RPBE//rev-vdW-DF2 gives the bond-breaking step that turns adsorbed Ni(CH₂CHCH₂) into adsorbed Ni(CH₂CHCH) plus hydrogen adatom on Ni/Si-terminated NiSi(111) (remark: the barrier may be too low, as DFT didn't follow the whole path) a reaction barrier measured from the adsorbed reactant of 1.38 eV.

harmonic transition-state theory on optB88-vdW//rev-vdW-DF2 predicts that the reaction Cu(hfac)(vtms)* → Cu(CF3C(O)CC(CF3)O)(vtms)* + H* on Al-terminated θ-CuAl2(001) (hfac: hexafluoroacetylacetonate, vtms: vinyltrimethylsilane, SiC5H12) (remark: the same calculation in rev-vdW-DF2 missed its lab check on barriers; it probably has a faster way to split) has a lg(k_fwd/s⁻¹) at 200 °C of -3.1, a lg(k_fwd/s⁻¹) at 300 °C of -0.3, a lg(k_fwd/s⁻¹) at 400 °C of 1.7, a common logarithm of the rate constant of the back reaction in s⁻¹ per site, at 300 °C and unit coverages of 0.9 and a log10 of the probability of reaction per surface impingement from the gas at 300 °C of 0.0.

r²SCAN+rVV10 predicts that SF₆-adsorbed hydroxylated m-HfO₂ (-111) surface, 2.3 bridging and 2.3 terminal OH groups/nm² (coverage 0.76 × 10¹⁴ cm⁻², molecular state) has a net atoms-in-molecules (Bader) charge on the adsorbate of -0.03 e and a vacuum level shift ΔE_vac due to adsorption of -0.18 eV.

LAK on r²SCAN geometries predicts that an O atom (bonded to 2 In and 2 Zn; to 3 In and 2 Zn without the defect; 2.88 Å from the defect) at an O vacancy (charge 0; the missing O was bonded to 1 In and 3 Zn; nearest metals Zn at 1.7 Å, Zn at 1.9 Å, In at 2.2 Å, Zn at 2.4 Å and Zn at 3.1 Å) in amorphous In-Zn oxide (In:Zn = 1:3) (remark: such values missed their lab check; a learned potential made the glass; it may ionize in a larger cell) has a ¹⁷O quadrupole coupling C_Q (eQV_zz/h) of 1.19 MHz.